Task: estimate the HSE06+rVV10 on r2SCAN+rVV10 geometries result for Na single atom on a free-standing 1H-MoSe2 monolayer with a single O-for-Se substitution in the top Se layer (remark: the same calculation in r2SCAN+rVV10 missed its lab check).
Answer: depth of the deepest binding site below the free-atom energy (positive if bound) 1.68 eV, ETS (through-sheet penetration, free atom = 0) 3.46 eV, energy relative to an adatom on the pristine sheet at its deepest site -0.52 eV and energy change from an adatom on the pristine sheet to the transition state for crossing the sheet 4.62 eV

Task: estimate the rev-vdW-DF2 on r2SCAN+rVV10 geometries result for one Ti atom on free-standing monolayer 1H-WSe2 with two neighbouring Se vacancies in the upper face (remark: the same calculation in r2SCAN+rVV10 missed its lab check).
Answer: depth of the deepest binding site below the free-atom energy (positive if bound) 5.50 eV and energy relative to an adatom on the pristine sheet at its deepest site -3.75 eV

Q: What does PBEsol on rescaled r2SCAN geometries give for the interstitial C-C pair in Ir [#225] (supercell: 108 sites, separation: 2.85 Å, shared host neighbors: 2, Ir neighbors of each C: 6) (remark: not checked against measurements)?
A: The binding energy of the complex (positive if association is favoured) is -0.210 eV.

Task: estimate the r2SCAN+rVV10 on rev-vdW-DF2 geometries result for lone titanium atom on a free-standing one-layer 1H-NbS2 membrane with one vacant S column (two S atoms missing) (remark: this method missed its lab check; noisy, as this method makes the sheet falsely magnetic; a lower state that displaces an atom of the sheet isn't counted).
Answer: depth of the deepest binding site below the free-atom energy (positive if bound) 5.75 eV and energy relative to an adatom on the pristine sheet at its deepest site 0.41 eV

Q: What does HSE06+rVV10 on r2SCAN+rVV10 geometries give for single Zr adatom on a free-standing pristine 1T-PtS2 monolayer (remark: the same calculation in r2SCAN+rVV10 missed its lab check)?
A: The depth of the deepest binding site below the free-atom energy (positive if bound) is 7.93 eV and the ETS (through-sheet penetration, free atom = 0) is -5.01 eV.

Q: What does RPBE on rescaled r2SCAN geometries give for interstitial C paired with Mg substituting for Cu in Cu [#225] (separated by 2.12 Å, 4 host atoms adjacent to both, 5 Cu around C, 108-site supercell) (remark: not checked against measurements; may not be converged with the k-mesh)?
A: The binding energy of the complex (positive if association is favoured) is -0.023 eV.

Task: estimate the RPBE on r2SCAN+rVV10 geometries result for Zn single atom on pristine GaS monolayer, free-standing (remark: the same calculation in r2SCAN+rVV10 missed its lab check).
Answer: depth of the deepest binding site below the free-atom energy (positive if bound) -0.09 eV and ETS (through-sheet penetration, free atom = 0) 2.65 eV

Q: What does RPBE on r2SCAN+rVV10 geometries give for one Al atom on free-standing monolayer h-BN with a 21.8° tilt boundary of pentagons and heptagons, with B-B bonds (remark: the same calculation in r2SCAN+rVV10 missed its lab check)?
A: The depth of the deepest binding site below the free-atom energy (positive if bound) is 0.81 eV, the ETS (through-sheet penetration, free atom = 0) is 2.23 eV, the energy relative to an adatom on the pristine sheet at its deepest site is -0.86 eV and the energy change from an adatom on the pristine sheet to the transition state for crossing the sheet is 2.19 eV.

Q: What does PBEsol on rescaled r2SCAN geometries give for the substitutional In-Pd pair (both on Ag sites) in Ag [#225] (108-site supercell, pair separation 2.79 Å, lattice-site separation 2.90 Å, 4 common host neighbors) (remark: the same calculation in r2SCAN missed its lab check on indium's pairs in Cu and Ag)?
A: The binding energy of the complex (positive if association is favoured) is 0.111 eV.

Task: estimate the HSE06+rVV10 on r2SCAN+rVV10 geometries result for single Nb adatom on a free-standing pristine 1T-ZrS2 monolayer (remark: the same calculation in r2SCAN+rVV10 missed its lab check; may not be converged).
Answer: depth of the deepest binding site below the free-atom energy (positive if bound) 5.02 eV and ETS (through-sheet penetration, free atom = 0) -2.43 eV

Q: What does rev-vdW-DF2 on r2SCAN+rVV10 geometries give for one Sn atom on free-standing monolayer 1T-PtSe2 with one Pt vacancy (remark: the same calculation in r2SCAN+rVV10 missed its lab check; the atom pulls one of the sheet's from its place; a much deeper state that heals the lattice may be missing; a lower state that displaces an atom of the sheet isn't counted)?
A: The depth of the deepest binding site below the free-atom energy (positive if bound) is 3.68 eV and the energy relative to an adatom on the pristine sheet at its deepest site is -1.98 eV.

Q: What does rev-vdW-DF2 on r2SCAN+rVV10 geometries give for one V atom on free-standing monolayer h-BN with a four-atom hole (one N and its three neighbours) whose 6 rim atoms are replaced by O (remark: the same calculation in r2SCAN+rVV10 missed its lab check)?
A: The depth of the deepest binding site below the free-atom energy (positive if bound) is 0.77 eV, the ETS (through-sheet penetration, free atom = 0) is -0.79 eV, the energy relative to an adatom on the pristine sheet at its deepest site is 0.00 eV and the energy change from an adatom on the pristine sheet to the transition state for crossing the sheet is -0.02 eV.

Q: What does RPBE on r2SCAN+rVV10 geometries give for Hf adatom on free-standing 1T-phase PtSe2 monolayer with a single Pt monovacancy (remark: the same calculation in r2SCAN+rVV10 missed its lab check; may not be converged; the atom pulls one of the sheet's from its place; a much deeper state that heals the lattice may be missing)?
A: The depth of the deepest binding site below the free-atom energy (positive if bound) is 11.21 eV.

Task: estimate the HSE06+rVV10 on r2SCAN+rVV10 geometries result for one iridium atom on free-standing monolayer 1H-MoTe2 with one molybdenum vacancy (remark: the same calculation in r2SCAN+rVV10 missed its lab check).
Answer: depth of the deepest binding site below the free-atom energy (positive if bound) 10.08 eV, ETS (through-sheet penetration, free atom = 0) -4.81 eV, energy relative to an adatom on the pristine sheet at its deepest site -6.71 eV and energy change from an adatom on the pristine sheet to the transition state for crossing the sheet -1.44 eV

Q: What does rev-vdW-DF2 on r2SCAN+rVV10 geometries give for one Ag atom on free-standing monolayer h-BN with a single B vacancy, at 6% biaxial tension (remark: the same calculation in r2SCAN+rVV10 missed its lab check)?
A: The depth of the deepest binding site below the free-atom energy (positive if bound) is 4.18 eV, the ETS (through-sheet penetration, free atom = 0) is -3.50 eV, the energy relative to an adatom on the pristine sheet at its deepest site is -3.96 eV and the energy change from an adatom on the pristine sheet to the transition state for crossing the sheet is -3.28 eV.

Q: What does rev-vdW-DF2 on r2SCAN+rVV10 geometries give for one Mg atom on free-standing graphene with a divacancy rebuilt as three pentagons and three heptagons (remark: the same calculation in r2SCAN+rVV10 missed its lab check)?
A: The depth of the deepest binding site below the free-atom energy (positive if bound) is 0.67 eV, the ETS (through-sheet penetration, free atom = 0) is 5.33 eV, the energy relative to an adatom on the pristine sheet at its deepest site is -0.51 eV and the energy change from an adatom on the pristine sheet to the transition state for crossing the sheet is 5.48 eV.

Task: estimate the RPBE-D3(0) on r2SCAN+rVV10 geometries result for one C atom on free-standing graphene with a single C vacancy (remark: barely checked against measurements).
Answer: E(host) + E(free atom) − E(host + atom) at the lowest-energy site 14.99 eV

Q: What does r2SCAN+rVV10 give for one Co atom on free-standing pristine monolayer 1T-PtSe2 (remark: this method missed its lab check)?
A: The depth of the deepest binding site below the free-atom energy (positive if bound) is 2.53 eV, the ETS (through-sheet penetration, free atom = 0) is -1.51 eV, the relative energy of the deepest site (zero: Co atom in its bulk) is 2.36 eV and the transition-state energy of through-layer migration, bulk cobalt as reference is 3.38 eV.

Q: What does HSE06-D3(BJ) on r2SCAN+rVV10 geometries give for one Se atom on free-standing monolayer h-BN with a single B vacancy (remark: barely checked against measurements)?
A: The E(host) + E(free atom) − E(host + atom) at the lowest-energy site is 5.93 eV and the energy relative to an adatom on the pristine sheet (at its deepest site) is -5.45 eV.

Task: estimate the HSE06+rVV10 on r2SCAN+rVV10 geometries result for Ti single atom on a free-standing 1H-WS2 monolayer with a single O-for-S substitution in the top S layer (remark: the same calculation in r2SCAN+rVV10 missed its lab check).
Answer: depth of the deepest binding site below the free-atom energy (positive if bound) 2.70 eV, ETS (through-sheet penetration, free atom = 0) 0.59 eV, energy relative to an adatom on the pristine sheet at its deepest site -1.05 eV and energy change from an adatom on the pristine sheet to the transition state for crossing the sheet 2.24 eV

Task: estimate the r2SCAN+rVV10 result for single Pd adatom on a free-standing pristine 1T-HfS2 monolayer (remark: this method missed its lab check).
Answer: depth of the deepest binding site below the free-atom energy (positive if bound) 3.67 eV and relative energy of the deepest site (zero: Pd atom in its bulk) 0.77 eV

Task: estimate the r2SCAN+rVV10 result for isolated Sn atom on free-standing monolayer 1H-MoS2 with one ring bounded by three vacant S columns (remark: this method missed its lab check).
Answer: depth of the deepest binding site below the free-atom energy (positive if bound) 4.59 eV, ETS (through-sheet penetration, free atom = 0) -2.59 eV, relative energy of the deepest site (zero: Sn atom in its bulk) -1.20 eV, transition-state energy of through-layer migration, bulk tin as reference 0.80 eV, energy relative to an adatom on the pristine sheet at its deepest site -3.40 eV and energy change from an adatom on the pristine sheet to the transition state for crossing the sheet -1.40 eV

Task: estimate the PBEsol on rescaled r2SCAN geometries result for the defect pair of interstitial nitrogen and off-center fluorine substituting for aluminum in Al [#225] (supercell: 108 sites, separation: 3.16 Å, shared host neighbors: none, Al neighbors: 3 for F, 3 for N) (remark: not checked against measurements; takes r2SCAN's k-mesh correction, which is too large for this functional; may include binding to the vacancy beside F; the interaction reaches far, so further shells and periodic images may matter).
Answer: binding energy of the complex (positive if association is favoured) -0.573 eV

Task: estimate the r2SCAN+rVV10 result for lone Sr atom on a substrate-free h-BN monolayer having a single vacancy at an B site (remark: this method missed its lab check).
Answer: depth of the deepest binding site below the free-atom energy (positive if bound) 6.91 eV, ETS (through-sheet penetration, free atom = 0) -2.22 eV, relative energy of the deepest site (zero: Sr atom in its bulk) -4.93 eV, transition-state energy of through-layer migration, bulk strontium as reference -0.24 eV, energy relative to an adatom on the pristine sheet at its deepest site -6.68 eV and energy change from an adatom on the pristine sheet to the transition state for crossing the sheet -1.99 eV

Task: estimate the r2SCAN+rVV10 result for single Ag atom on free-standing ML 1T-PtS2 with a top-bottom S vacancy pair at the shortest possible separation (remark: this method missed its lab check; the empty opening is metastable).
Answer: depth of the deepest binding site below the free-atom energy (positive if bound) 3.14 eV, ETS (through-sheet penetration, free atom = 0) -1.28 eV, relative energy of the deepest site (zero: Ag atom in its bulk) 0.03 eV, transition-state energy of through-layer migration, bulk silver as reference 1.88 eV, energy relative to an adatom on the pristine sheet at its deepest site -1.75 eV and energy change from an adatom on the pristine sheet to the transition state for crossing the sheet 0.11 eV

Q: What does RPBE on r2SCAN+rVV10 geometries give for Sr adatom on free-standing graphene with a divacancy having 4 edge C atoms substituted by N (remark: the same calculation in r2SCAN+rVV10 missed its lab check)?
A: The depth of the deepest binding site below the free-atom energy (positive if bound) is 4.79 eV, the ETS (through-sheet penetration, free atom = 0) is -1.29 eV, the energy relative to an adatom on the pristine sheet at its deepest site is -4.43 eV and the energy change from an adatom on the pristine sheet to the transition state for crossing the sheet is -0.93 eV.

Q: What does r2SCAN+rVV10 give for a single Cu atom on unsupported pristine trigonal-prismatic (1H) monolayer MoS2 at 4% equibiaxial tensile strain (remark: this method missed its lab check)?
A: The depth of the deepest binding site below the free-atom energy (positive if bound) is 2.26 eV, the ETS (through-sheet penetration, free atom = 0) is 0.34 eV, the relative energy of the deepest site (zero: Cu atom in its bulk) is 1.88 eV and the transition-state energy of through-layer migration, bulk copper as reference is 4.48 eV.

Task: estimate the rev-vdW-DF2 on r2SCAN+rVV10 geometries result for one Bi atom on free-standing monolayer h-BN with a 21.8° tilt boundary of pentagons and heptagons, with N-N bonds (remark: the same calculation in r2SCAN+rVV10 missed its lab check).
Answer: depth of the deepest binding site below the free-atom energy (positive if bound) 0.63 eV, ETS (through-sheet penetration, free atom = 0) 4.55 eV, energy relative to an adatom on the pristine sheet at its deepest site -0.46 eV and energy change from an adatom on the pristine sheet to the transition state for crossing the sheet 4.73 eV

Task: estimate the HSE06+rVV10 on r2SCAN+rVV10 geometries result for single Cu adatom on a free-standing pristine 1T-HfSe2 monolayer (remark: the same calculation in r2SCAN+rVV10 missed its lab check).
Answer: depth of the deepest binding site below the free-atom energy (positive if bound) 2.43 eV

Q: What does HSE06+rVV10 on r2SCAN+rVV10 geometries give for one K atom on free-standing graphene with a six-atom hole (one ring) whose 6 rim atoms each carry one F (remark: the same calculation in r2SCAN+rVV10 missed its lab check)?
A: The depth of the deepest binding site below the free-atom energy (positive if bound) is 1.62 eV, the ETS (through-sheet penetration, free atom = 0) is 0.42 eV, the energy relative to an adatom on the pristine sheet at its deepest site is -0.29 eV and the energy change from an adatom on the pristine sheet to the transition state for crossing the sheet is 1.76 eV.

Task: estimate the rev-vdW-DF2 on r2SCAN+rVV10 geometries result for single Cr atom on free-standing monolayer 1H-WSe2 with a V_WSe6 vacancy complex (one W and its six Se neighbours missing) (remark: the same calculation in r2SCAN+rVV10 missed its lab check; the empty opening is metastable).
Answer: depth of the deepest binding site below the free-atom energy (positive if bound) 4.84 eV and energy relative to an adatom on the pristine sheet at its deepest site -3.95 eV

Q: What does rev-vdW-DF2 on r2SCAN+rVV10 geometries give for lone lead atom on a free-standing one-layer 1H-WS2 membrane with one vacant S column (two S atoms missing) (remark: the same calculation in r2SCAN+rVV10 missed its lab check)?
A: The depth of the deepest binding site below the free-atom energy (positive if bound) is 2.70 eV, the ETS (through-sheet penetration, free atom = 0) is 2.89 eV, the energy relative to an adatom on the pristine sheet at its deepest site is -1.71 eV and the energy change from an adatom on the pristine sheet to the transition state for crossing the sheet is 3.88 eV.